First-principles data

formula  space group  theory  remark  magnetic moment [μ_B/atom]
HoPtBi  F-43m  DFT (r2SCAN)  4f moments left out  0.0
CoHf2In  No. 123  DFT (PBEsol)  the magnetic order is undecided  0.2
Ge2LaPd2  No. 139  DFT (r2SCAN)  -  0.0
Bi2HgO4  No. 12  DFT (r2SCAN)  -  0.0
GaN2Zr3  No. 194  DFT (r2SCAN)  -  0.0
HoOF  R-3m  DFT (r2SCAN)  4f moments left out  0.0
AuIn4Ni  No. 123  DFT (r2SCAN)  -  0.0
GeO8Zr3  No. 121  hybrid DFT (HSE06)  -  0.0
W2As2O9  Cmce  r²SCANh  -  0.0
Bi4Cs3  No. 71  r²SCAN+rVV10  -  0.0
Ba3O9Tm4  No. 155  DFT (r2SCAN)  4f moments left out  0.0
MgHg2Se3  Imm2  r²SCAN+rVV10  -  0.0
Ba2RhCu  P63/mmc  r²SCAN+rVV10  -  0.0
GeS2  No. 122  hybrid DFT (HSE06)  -  0.0
BaMgSi  No. 62  hybrid DFT (HSE06)  -  0.0
Rh2Au  P-3m1  DFT (r2SCAN)  -  0.0